1. polar o-Hf<sub>0.5</sub>Zr<sub>0.5</sub>O<sub>2</sub> co-doped with cation-site Nb (6.25%) and anion-site N (3.12%), σ = 0, single SQS configuration, Hf<sub>15</sub>Zr<sub>15</sub>Nb<sub>2</sub>O<sub>62</sub>N<sub>2</sub>: r2SCAN (remark: not checked against measurements) calculated energy gap (counting any defect levels) 3.6 eV
2. S substituting for Al at the metastable form of the coincidence interface of Al-terminated θ-CuAl2(001) with N-terminated WC-type TaN(0001), area per solute 1.08 nm², supercell with 3:15 surface cells, rotation angle 15°, in-plane strains in TaN of 0.1% and -3.7%: RPBE (remark: not checked against measurements; an idealized interface, with no sites tried inside the TaN; the clean interface may be only metastable; a lower structure may exist) solute segregation energy to the energetically preferred site from a substitutional site in bulk CuAl<sub>2</sub> (negative if bound) -0.92 eV
3. dissociation of adsorbed H<sub>2</sub> into 2 H adatoms on Ru(0001) with CH<sub>2</sub>CHCHCH<sub>2</sub> preadsorbed at 2.0 nm⁻², periodic surface cell of 1.02 square nanometres: optB88-vdW//rev-vdW-DF2 (remark: the same calculation in rev-vdW-DF2 missed its lab check on clean surfaces' barriers) reverse activation barrier from the separately adsorbed products 0.72 eV, apparent activation energy relative to the gas-phase reactant -0.32 eV, E<sub>TS</sub>(covered) − E<sub>TS</sub>(clean), both relative to the gas phase 0.07 eV
4. a-In–Ga–Zn–O with cation ratio In:Ga:Zn = 1:4:1, O atom (bonded to 2 Ga and 1 Zn; 3.52 Å from the defect) at interstitial H (charge -1; as H on metal; nearest metals Ga at 1.6 Å, Ga at 1.7 Å, Ga at 2.9 Å, Ga at 3.1 Å and Ga at 3.2 Å): HSE06 on r²SCAN geometries (remark: such values missed their lab check; a learned potential made the glass; usually not the lowest form at this charge; the sign means little, as η is near 1) C_Q(¹⁷O) -4.97 MHz